orthorhombic TiSi$_2$ [Fddd], Ni randomly substituted for Ti, mean over directions with stationary atoms, defect-to-lattice-site ratio 11.9:100, or 36% of the titanium positions by PBEsol + Kubo-Greenwood -> ρ$_{res}$ 181 μΩ·cm, specific residual resistivity of the defects ρ$_0$/c 15 μΩ cm per % of sites
cubic Ir [Fm-3m], I randomly substituted for Ir, defect-to-lattice-site ratio 2.9:100, frozen ions, orientationally averaged by PBEsol + Kubo-Greenwood -> ρ$_{res}$ 15.7 μΩ·cm, specific residual resistivity of the defects ρ$_0$/c 5.4 μΩ cm per % of sites
Ru [P63/mmc], randomly placed Ge atoms on Ru sites, 12.0 per 100 lattice sites, atoms at rest, averaged over directions by LDA + Kubo-Greenwood on PBEsol geometries -> ρ$_{res}$ 76.6 μΩ·cm, specific residual resistivity of the defects ρ$_0$/c 6.4 μΩ cm per % of sites